{"formula": "Ba₇Hg₂Zn₄Hf₄O₂₁", "sg": "I4̄m2", "xc": "r²SCAN", "bulk modulus B_0 [GPa]": 86}
{"formula": "Mg₂MnTi₃O₈", "sg": "P2₁3", "xc": "r²SCAN", "bulk modulus B_0 [GPa]": 169}
{"formula": "monazite-type anhydrous calcium sulfate", "xc": "r2SCAN+rVV10", "bulk modulus B_0 [GPa]": 73, "measured": "CaSO4 (anhydrite, Cmcm): bulk modulus 54 GPa"}
{"formula": "La₄Cu₂O₉", "sg": "Pbcn", "xc": "r2SCAN+U", "bulk modulus B_0 [GPa]": 119}
{"formula": "Ba₂BiF₂", "sg": "I4/mmm", "xc": "r2SCAN+rVV10", "bulk modulus B_0 [GPa]": 41}
{"formula": "KBaCu₂Sb₂", "sg": "P2₁/c", "xc": "r2SCAN+rVV10", "bulk modulus B_0 [GPa]": 44}
{"formula": "half-Heusler ZrPdSn", "xc": "r²SCAN", "bulk modulus B_0 [GPa]": 129}
{"formula": "Pd₃Te₂", "sg": "Cmcm", "xc": "r²SCAN", "bulk modulus B_0 [GPa]": 115}